YC3O6H3 (space group No. 160), neutral point defect V(H), 26-atom cell by HSE06 => mean outward shift of the defect site's first shell of neighbours 0.034 Å, largest shift of a host atom 0.083 Å
Pt4Sn (space group No. 15), neutral point defect Pt(Sn), 30-atom cell by r2SCAN => mean outward shift of the defect site's first shell of neighbours -0.018 Å, largest shift of a host atom 0.063 Å
In6N2PAs3 (space group No. 1), neutral point defect V(N) (site 2 of 2), 24-atom cell by r2SCAN => mean outward shift of the defect site's first shell of neighbours 0.069 Å, largest shift of a host atom 0.630 Å
Cd5ZnSe6 (space group P3m1), neutral Se vacancy (site 1 of 6), 36-atom cell by r2SCAN => mean outward shift of the defect site's first shell of neighbours -0.498 Å, largest shift of a host atom 0.772 Å
SrAl2Te4 (space group No. 97), neutral point defect V(Te), 28-atom cell by r2SCAN => mean outward shift of the defect site's first shell of neighbours -0.267 Å, largest shift of a host atom 0.354 Å
Nb2Ru3Al (space group No. 123), neutral point defect Nb(Ru) (8-fold site), 24-atom cell by r2SCAN => mean outward shift of the defect site's first shell of neighbours -0.007 Å, largest shift of a host atom 0.021 Å
Na2RuF6 (space group No. 162), neutral point defect V(Na), 27-atom cell by r2SCAN => mean outward shift of the defect site's first shell of neighbours 0.059 Å, largest shift of a host atom 0.305 Å
CuPt-ordered GaP0.5As0.5, neutral point defect Ga(As), 28-atom cell by r2SCAN => mean outward shift of the defect site's first shell of neighbours -0.012 Å, largest shift of a host atom 0.075 Å